Task: estimate the PBEsol+SOC result for a (110) slab of Rh3CoGa4 [P4/mmm] (4.2 Å thin film).
Answer: magnetic moment 0.16 μB per atom

Task: estimate the DFT (PBEsol) result for the (10-10) surface of CrFe3Sb4 [P-3m1] (6.8 Å film).
Answer: magnetic moment 0.99 μB per atom